Simulation summary

Li4Sn2Se3STe2 (P1); HSE06; calculated smallest direct gap: 2.699 eV; hole mass (harmonic mean over directions): 0.593 m_e
WNbGe2Si2 (Cm); BEEF-vdW (remark: doubtful: it includes the strain energy of another functional's geometry); formation energy: -0.2 eV per atom
Cd4MgS2Se3 (R3m), [0001] axis strained by -4.5%, remaining dimensions unchanged; PBEsol; calculated smallest direct gap: 0.941 eV
PbMnBr2I2 (C2/m); HSE06+D3(BJ); volume: 33 Å³ per atom